DFT results

At the r2SCAN-D4//ωB97X-D3(BJ) level, an intermediate formed when RhF<sub>6</sub> undergoes gas-phase ligand exchange with Zn(C<sub>2</sub>H<sub>5</sub>)<sub>2</sub> to yield Rh(C<sub>2</sub>H<sub>5</sub>)F<sub>5</sub> and Zn(C<sub>2</sub>H<sub>5</sub>)F (quartet, whose only reacting bonds are the old Zn-C and the new Zn-F) (remark: not checked against measurements) shows a H<sub>rel</sub> (298 K, separated reactants as zero) of -260.8 kJ/mol.
According to PW6B95-D3(BJ)//ωB97X-D3(BJ), an intermediate of the gas-phase reaction Mo(N(CH3)2)4 + Si(NH2)4 → Mo(N(CH3)2)3(NH2) + Si(NH2)3(N(CH3)2) (singlet, with both the old and the new bonds; second reactant: a molecular model of an amino group; surface modeled: silicon nitride) (remark: not checked against measurements; spin-contaminated) has a H<sub>rel</sub> (298 K, separated reactants as zero) of -9.6 kJ/mol.
At the PBE0-D3(BJ)//ωB97X-D3(BJ) level, the reactant complex of the gas-phase ligand exchange Ti(CH3)Cl3 + AlH(CH3)2 → TiHCl3 + Al(CH3)3 (singlet) (remark: not checked against measurements) shows a H<sub>rel</sub> (298 K, separated reactants as zero) of -94.6 kJ/mol.
At the r2SCAN-D4//ωB97X-D3(BJ) level, the entrance-channel complex of the gas-phase Ga(CH<sub>3</sub>)<sub>3</sub> + O → Ga(CH<sub>2</sub>)(CH<sub>3</sub>)<sub>2</sub> + OH abstraction (triplet) (remark: not checked against measurements) shows a H<sub>rel</sub> (298 K, separated reactants as zero) of -153.6 kJ/mol.
According to PW6B95-D3(BJ)//ωB97X-D3(BJ), the pre-reaction complex of the gas-phase protolysis Ga(CH<sub>3</sub>)(OH)<sub>2</sub> + H<sub>2</sub>O → Ga(OH)<sub>3</sub> + CH<sub>4</sub> (singlet) (remark: not checked against measurements) has a H<sub>rel</sub> (298 K, separated reactants as zero) of -46.3 kJ/mol.
According to PBE0-D3(BJ)//ωB97X-D3(BJ), the reactant complex (RC) for the ligand-exchange reaction In(CH<sub>3</sub>)F<sub>2</sub> + Al(CH<sub>3</sub>)<sub>3</sub> → In(CH<sub>3</sub>)<sub>2</sub>F + Al(CH<sub>3</sub>)<sub>2</sub>F in the gas phase (singlet) (remark: not checked against measurements) has a H<sub>rel</sub> (298 K, separated reactants as zero) of -32.2 kJ/mol.
According to PBE0-D3(BJ)//ωB97X-D3(BJ), the pre-reaction complex of the gas-phase abstraction Ta(N(CH<sub>3</sub>)<sub>2</sub>)5 + CH<sub>3</sub> → Ta(CH<sub>3</sub>NCH<sub>2</sub>)(N(CH<sub>3</sub>)<sub>2</sub>)4 + CH<sub>4</sub> (doublet) (remark: not checked against measurements) has a H<sub>rel</sub> (298 K, separated reactants as zero) of -2.6 kJ/mol.
According to ωB97M-V//ωB97X-D3(BJ), the reactant complex (RC) for the ligand-exchange reaction WH(O)Cl<sub>3</sub> + AlH<sub>3</sub> → WH<sub>2</sub>(O)Cl<sub>2</sub> + AlH<sub>2</sub>Cl in the gas phase (singlet) (remark: not checked against measurements) has a H<sub>rel</sub> (298 K, separated reactants as zero) of -108.6 kJ/mol.
According to r2SCAN-D4//ωB97X-D3(BJ), the reactant complex of the gas-phase protolysis WH2Cp2 + CH3CH(CH3)OH → WH(CH3CH(CH3)O)Cp2 + H2 (singlet) (remark: not checked against measurements) has a H<sub>rel</sub> (298 K, separated reactants as zero) of -30.3 kJ/mol.
At the PBE0-D3(BJ)//ωB97X-D3(BJ) level, the reactant complex of the gas-phase protolysis W((CH3)3CN)2(N(CH3)2)2 + N2H4 → W((CH3)3CN)2(N(CH3)2)(NH2NH) + HN(CH3)2 (singlet) (remark: not checked against measurements) shows a H<sub>rel</sub> (298 K, separated reactants as zero) of -22.9 kJ/mol.
According to ωB97M-V//ωB97X-D3(BJ), the reactant complex of the gas-phase protolysis Rh(cod)Cp + HBr → Rh(cod)Br + CpH (singlet; cod: 1,5-cyclooctadiene) (remark: not checked against measurements) has a H<sub>rel</sub> (298 K, separated reactants as zero) of -27.5 kJ/mol.
According to ωB97M-V//ωB97X-D3(BJ), an intermediate of the gas-phase ligand exchange RhCl(CO)2 + GeH4 → RhH(CO)2 + GeH3Cl (singlet, whose only reacting bonds are the old Rh-Cl and the new Rh-H) (remark: not checked against measurements) has a H<sub>rel</sub> (298 K, separated reactants as zero) of -79.9 kJ/mol.